Computed values

Calculations on Pb2CdSnSe4 [R3m] (-0.8% uniaxial strain along [0001]) with MACE-MPA-0 (machine-learned potential) yield an E_strain of 0.219 meV atom⁻¹ and a tension-positive uniaxial stress of -0.312 GPa.

With AM05, we obtain for Mn2AlPb [I4mm] (remark: doubtful: it includes the strain energy of another functional's geometry) a heat of formation of 0.16 eV per atom.

Calculations on Ag4Zn [Immm] with BEEF-vdW yield a density of electronic states g(E) within roughly 0.2 eV on either side of the Fermi level of 0.299 states/eV per atom.

Calculations on Ge2SeTe [Pmm2] with HSE06 (remark: doubtful) yield a calculated E_gap of 0.37 eV.